Calculated properties

Calculations on the splitting of surface-bound Si2H6 into 2 surface-bound SiH3 fragments on the (321) face of molybdenum already carrying 3.6 N(CH3)2 per square nanometer (1.11 nm² cell) with RPBE//rev-vdW-DF2 (remark: not checked against measurements; an adsorbed state may be short-lived; only a state on top of the layer, and a chemisorbed one may have been missed; it may split as it lands) yield a ΔE_r (each adsorbed species calculated separately) of -1.53 eV. Calculations on the elementary step Ir(acac)2* → Ir(CH3C(O)CHC(CH2)O)(acac)* + H* over Ir(100) (acac: acetylacetonate) with RPBE//rev-vdW-DF2 (remark: this method puts whole depositions too far uphill) yield a ΔE_r (each adsorbed species calculated separately) of -0.40 eV. With rev-vdW-DF2, we obtain for the reaction CH2OH* → CHOH* + H* on Al-terminated Ni2Al3(10-11) (remark: not checked against measurements) a ΔE_r (each adsorbed species calculated separately) of 0.43 eV. With r2SCAN+rVV10//rev-vdW-DF2, we obtain for the reaction HCOOH* → COOH* + H* on Rh(211) precovered with 1.7 (Cp) per nm² (1.78 nm² cell) (remark: not checked against measurements; the search may have missed a lower arrangement of the layer; the slab's lower magnetic state isn't used) a ΔE_r (each adsorbed species calculated separately) of -0.84 eV. With optB88-vdW//rev-vdW-DF2, we obtain for the reaction HfH(NH2)* → Hf(NH2)* + H* on Hf/N-terminated HfN(100) (remark: this method puts whole depositions too far uphill) a ΔE_r (each adsorbed species calculated separately) of 0.94 eV. Calculations on the reaction CH3OH* → CH3O* + H* on Al-terminated NiAl(100) with optB88-vdW//rev-vdW-DF2 (remark: not checked against measurements) yield a ΔE_r (each adsorbed species calculated separately) of -1.62 eV. Calculations on the etch step (*Si)GeCl3 → *SiCl + GeCl2(g) (GeCl2 leaving; once the site has reacted with 2 Cl2) on chlorine-passivated Si0.5Ge0.5(100)-2×1 surface with a single Cl bonded to every dimer atom (at the Ge that starts bonded to Cl at 2.18, Cl at 2.18, Cl at 2.20, Cl at 2.77 and Si at 2.53 Å, whose 2.18 Å bond breaks, whose 2.53 Å bond breaks, 1.22 nm² cell) with HSE06-D3(BJ)//r2SCAN+rVV10 (remark: not checked against measurements; includes the strain of a crowded layer; may include the relief of strain in an etched pit; one random arrangement of the alloy; other bonds change too) yield a reaction energy to the adsorbed final state, before desorption of -0.57 eV. With r2SCAN+rVV10//rev-vdW-DF2, we obtain for CH3N(CH3)CH2C(CH3)O loss from adsorbed Cu(CH3N(CH3)CH2C(CH3)O) to give Cu* + CH3N(CH3)CH2C(CH3)O* on Al/Cu-terminated η2-CuAl(001) (b < c < a setting) (remark: this method puts whole depositions too far uphill) a ΔE_r (each adsorbed species calculated separately) of 0.07 eV. With rev-vdW-DF2//r2SCAN+rVV10, we obtain for the reaction In (adatom) + As (top layer) → In (top layer) + As (adatom) (an adatom's exchange into the top layer) on clean As-terminated Si(001)-(2×1) (2.36 nm² cell) (remark: not checked against measurements) an energy change of the reaction of 0.86 eV. With optB88-vdW//rev-vdW-DF2, we obtain for the reaction SiH3Cl* → SiH3* + Cl* on Si-terminated Mo3Si(110) precovered with 3.7 N(CH3)2 per nm² (1.35 nm² cell) (remark: not checked against measurements; an adsorbed state may be short-lived; the layer rearranges into a higher form than its reference, and a lower one may exist; the search may have missed a lower arrangement of the layer) a ΔE_r (each adsorbed species calculated separately) of 0.24 eV. Calculations on the dissociation of adsorbed C2H6 into adsorbed C2H5 and H on W(110) with optB88-vdW//rev-vdW-DF2 (remark: not checked against measurements) yield a ΔE_r (each adsorbed species calculated separately) of -0.59 eV. Calculations on the reaction AlH(CH3)2* + CuCl* → AlH(CH3)2Cl* + Cu* on Al/Cu-terminated θ-CuAl2(101) with r2SCAN+rVV10//rev-vdW-DF2 (remark: this method puts whole depositions too far uphill; a bond is so stretched that an adsorbate may be little more than its pieces) yield a ΔE_r (each adsorbed species calculated separately) of -0.25 eV. Calculations on the reaction Al(CH3)Br* → AlBr* + CH3* on Al-terminated D023-ZrAl3(110) with rev-vdW-DF2 (remark: this method puts whole depositions too far uphill) yield a ΔE_r (each adsorbed species calculated separately) of 0.43 eV. With rev-vdW-DF2//r2SCAN+rVV10, we obtain for the reaction Al-N-H* + AlMe3 → Al-N-AlMe2* + CH4 (next cycle's ligand exchange; following N-H* + AlMe3 → N-AlMe2* + CH4 and then N-AlMe2* + NH3 → N-AlMe(NH2)* + CH4 and then N-AlMe(NH2)* + NH3 → N-Al(NH2)2* + CH4; the grafted Al is bonded to one N and two NH2 of the surface) on β-Si3N4(0001) surface with 6.0 NH2/nm² and 6.0 NH/nm² (1.50 nm² cell) (remark: not checked against measurements; other bonds change too) an energy of the separated products relative to the separated reactants of -2.13 eV, a net energy change for adsorption plus surface reaction, starting from separated reactants and excluding product desorption of -2.31 eV and a desorption energy of the gas-phase product of 0.18 eV. Calculations on the reaction Se-Se + HCl → Se-Cl + H-Se of one molecule with one Se-Se bond in a-GeSe2 (at one 2.44 Å bond picked as typical, with the attacked Se bonded to 1 Ge and 1 Se, and the leaving Se to 1 Ge and 1 Se at an angle of 93° to the bond) with r2SCAN+rVV10 (remark: this method missed its lab check on reaction energies; a learned potential made the glass) yield an energy change on reaction, starting from the free gas and the gas-free glass (negative when favoured) of 0.65 eV. Calculations on the reaction O-H* + GaMe3 → O-GaMe2* + CH4 (first ligand exchange) on monoclinic HfO2(-111) bearing 2.3 terminal OH and 2.3 bridging OH per nm² (hydroxylated) (1.31 nm² cell) with r2SCAN+rVV10 (remark: not checked against measurements) yield an energy of the separated products relative to the separated reactants for the best site identified of -2.24 eV.